Simulation summary

r2SCAN meta-GGA predicts that Ca₂Pt₄Sn₃Sb (P-4m2, #115) has a colour CIELAB (L*) of 82, a colour CIELAB (a*) of -5, a colour CIELAB (b*) of 16 and a colour CIELAB (C*) of 17.

r2SCAN meta-GGA gives Zr6IrSn2 (P-62m) a colour CIELAB (L*) of 76, a colour CIELAB (a*) of 2, a colour CIELAB (b*) of 3 and a colour CIELAB (C*) of 3.